PBEsol on r2SCAN+rVV10 geometries predicts that anatase TiO2:La,Sb (1 La and 1 Sb at Ti sites, 16-formula-unit cell) (lowest arrangement found, stress-free, space group P1, the ideal anatase cell's axes a ≤ b) (remark: not checked against measurements; functionals give different space groups) has an average BEC of La along a of 4.24 e, a bb component of the Born effective charge tensor averaged over La sites of 4.57 e, an average c-axis Born charge of lanthanum of 4.98 e, an average BEC of O along a of -2.98 e, a bb component of the Born effective charge tensor averaged over O sites of -3.00 e and an average c-axis Born charge of oxygen of -2.63 e.